LAK on r2SCAN geometries gives an In atom (bonded to 5 O; 3.40 Å from the defect) at interstitial H (charge -1; as H on metal; nearest metals Zn at 1.8 Å, In at 2.0 Å, Ga at 2.8 Å, Ga at 3.1 Å and In at 3.2 Å) in amorphous InGaZnO4 (remark: such values missed their lab check, which had only other elements; a learned potential made the glass; usually not the lowest form at this charge) a ¹¹⁵In quadrupolar coupling constant C_Q of 195 MHz.
optB88-vdW//rev-vdW-DF2 predicts that HCHO adsorbed on the Al/Co termination of CoAl(110) (remark: the same calculation in rev-vdW-DF2 missed its lab check on binding energies) has an adsorption Gibbs free energy ΔG_ads(T, p) at T = 200 °C and p = 10 Pa, harmonic approximation of -0.34 eV, an adsorption Gibbs free energy ΔG_ads(T, p) at T = 300 °C and p = 10 Pa, harmonic approximation of -0.07 eV and an adsorption Gibbs free energy ΔG_ads(T, p) at T = 400 °C and p = 10 Pa, harmonic approximation of 0.20 eV.
RPBE + dilute-defect thermodynamics with r2SCAN vibrations predicts that a rhenium antisite on the aluminum site in Al6Re (Cmcm) (special position of multiplicity 8 on a ..m mirror plane) (remark: not checked against measurements) has a lg cd at thermal equilibrium, 400 °C, stoichiometric material, cd per lattice site of -20.1, a base-10 logarithm of the equilibrium number of defects per lattice site at 400 °C in off-stoichiometric material with 0.2 at.% excess aluminum of -27.0 and a base-10 logarithm of the equilibrium number of defects per lattice site at 400 °C in off-stoichiometric material with 0.2 at.% excess rhenium of -10.6.
r2SCAN-D4//ωB97X-D3(BJ) predicts that the pre-reaction complex for the gas-phase abstraction reaction AlH(CH3)2 + H → AlH(CH2)(CH3) + H2 (spin-1/2 state) (remark: not checked against measurements) has a ΔH_298 with respect to the isolated reactants of -61.7 kJ mol⁻¹.
a collision-limit estimate on ωB97M-V//PBE0-D3(BJ) gives the gas-phase reaction Ir(Me-amd)(cod) → Ir(cod) + Me-amd (Me-amd: N,N'-dimethylacetamidinato, cod: 1,5-cyclooctadiene) (remark: not checked against measurements; unsure, as CCSD(T) disagrees) an upper limit of log10 k∞ (k∞ in s⁻¹) at 200 °C of -30.2, an upper limit of log10 k∞ (k∞ in s⁻¹) at 300 °C of -21.3 and an upper limit of log10 k∞ (k∞ in s⁻¹) at 400 °C of -15.0.
RPBE//r2SCAN+rVV10 gives the removal of one surface atom as Ti(g) on initially bare TiN(111), ending in Ti, after replacing 1.1 N per nm² by 3 Cl each (0.93 nm² cell) (remark: not checked against measurements; an upper bound; its electronic state is in doubt) a removal energy of the most easily removed site found, with surface species providing any ligands of 5.62 eV.
PBEsol predicts that P21/c Hf0.5Zr0.5O2 with 12.5% of the cations replaced by Y, charge-balanced by O vacancies at 3.12% site concentration (0% biaxial strain relative to the polar phase's (001) plane, lowest-energy orientation for this phase, one Hf14Zr14Y4O62 SQS cell) (remark: not checked against measurements) has a calculated bandgap (counting any defect levels) of 3.63 eV.
RPBE//rev-vdW-DF2 predicts that C2H5 adlayer on Al-terminated Al3Ti(110) (slab cell with a surface area of 1.4 nm²) (remark: not checked against measurements; the surface itself rearranges; at best metastable in rev-vdW-DF2; may be far too high, as forms that rebuild the surface were set aside) has a ΔEf per adsorbate at 7.1 nm^-2 vs. CH4(g) and H2(g), mean of 2.19 eV and a ΔEf per adsorbate at 10.0 nm^-2 vs. CH4(g) and H2(g), mean of 3.12 eV.
DD-r2SCAN predicts that a vacancy of Zn in wurtzite ZnO (P63mc) (in its lowest form at each charge) (remark: not checked against measurements) has a lowest principal value of the defect elastic dipole, q = -2, Fermi energy at the valence-band maximum (expansion positive) of 0.8 eV, an intermediate principal value of the elastic dipole tensor (positive = expansive) for charge state -2, Fermi level at the VBM of 1.6 eV and a maximum eigenvalue of the elastic dipole tensor Pij for q = -2 and EF = E_VBM (positive = expansive) of 1.6 eV.
rev-vdW-DF2 predicts that the splitting of adsorbed CH3CH2CHC into adsorbed CH3CHCHC and one hydrogen adatom on the silicon-terminated (210) face of TiSi (axis lengths b < c < a) has a breaking C-H bond distance at the TS of 1.62 Å, a transition-state imaginary-mode wavenumber with immobile slab atoms, sign dropped of 650 cm⁻¹, a net Bader charge on the adsorbate in the activated complex of -1.68 e and an E_ZPE(TS) − E_ZPE(IS) of -0.13 eV.
r2SCAN+rVV10 gives the reaction NH3(g) + CH3* → NH2* + CH4(g) (exchange with a surface group; the molecule's H atom bonds to the surface group's C atom, and the rest of the molecule stays on the surface) at a surface Ga atom on otherwise H-covered Al0.25Ga0.75N(0001) (H on three top atoms in four, a neighbouring Ga bears H, 1.04 nm² cell) (remark: one random arrangement of the alloy) a change in activation energy on including ZPE, with the adsorbed state as the initial state of -0.17 eV, a change in the transition-state energy on including ZPE, versus separated reactants of -0.02 eV, a ΔZPE_ads before reaction of 0.15 eV and a change in the reaction energy on including ZPE, for separated reactants going to separated products of 0.05 eV.
optB88-vdW//r2SCAN+rVV10 predicts that the reaction O-[C8H11O2Si]* + MoCl5 → O-MoCl4* + [C8H11O2Si]Cl at a full inhibitor layer of trimethoxy(phenyl)silane (bound by SiPh(OMe)3 + H* → SiC8H11O2* + CH4O; 2.1 per nm²), less one molecule per cell, on amorphous SiO2 with 4.1 OH per nm² (1.45 nm² cell) (remark: not checked against measurements; one patch of a glass that a learned potential made; the reference layer relaxed to a lower form; the slab has a lower form) has a ΔETS (vs. separated reactants) of 1.08 eV, a barrier height measured from the adsorbed state of 2.42 eV, a ΔE, separated reactants → adsorbed products of -0.12 eV and an overall energy change of reaction from isolated reactants to isolated products of 0.52 eV.
rev-vdW-DF2//r2SCAN+rVV10 gives the reaction O-[C3H9Si]* + Ru(EtCp)2 → O-Ru(EtCp)* + [C3H9Si]EtCp (Ru(EtCp)2 = bis(ethylcyclopentadienyl)ruthenium) at a full inhibitor layer of (dimethylamino)trimethylsilane (bound by SiMe3(NMe2) + H* → SiC3H9* + C2H7N; 2.0 per nm²) on β-Si3N4(0001) with 6.0 × 10¹⁴ cm⁻² OH and 6.0 × 10¹⁴ cm⁻² NH (in-plane cell area 1.50 nm²) (remark: not checked against measurements; from a constrained structure, not a true saddle; the slab has a lower form) a ΔETS (vs. separated reactants) of 4.75 eV and a barrier height measured from the adsorbed state of 5.31 eV.
HSE06 on r2SCAN geometries gives an O atom (bonded to 1 In, 1 Ga and 2 Zn; 2.57 Å from the defect) at an O vacancy holding two H (charge +2; as one H on metal and a hydroxyl; the missing O was bonded to 1 In and 3 Zn; nearest metals Zn at 2.0 Å, Zn at 2.0 Å, In at 2.1 Å, Zn at 2.4 Å and Zn at 3.6 Å) in In-Ga-Zn oxide (amorphous, 1:1:2 metal atomic ratio) (remark: such values missed their lab check; a learned potential made the glass) an oxygen-17 quadrupolar coupling C_Q of 3.60 MHz.
r2SCAN-D4//ωB97X-D3(BJ) predicts that the gas-phase dissociative ionization e⁻ + GaMe2(O2CH) → GaMe2 + O2CH⁺ (rearranged) + 2 e⁻ (remark: not checked against measurements) has a 0 K thermochemical limit for the reaction of 12.58 eV.
DD-PBE0 predicts that interstitial H in amorphous Ga2O3 (remark: a learned potential made the glass; not checked against measurements; some of its traps are shallow in r2SCAN, and may ionise in a larger cell) has an inter-site SD of the energy change on going from the hydride to a hydroxyl beside two trapped electrons at net charge -1 of 0.47 eV.